DFT results

Ti8CN3 in Cmmm, (100) surface, 10.4 Å film by LDA (remark: doubtful: it includes the strain energy of another functional's geometry) -> surface formation energy 2.9 J/m²
monoclinic NbO5V in Cm, (010) surface, 7.5 Å film by LDA (remark: doubtful: it includes the strain energy of another functional's geometry) -> surface formation energy 0.6 J/m²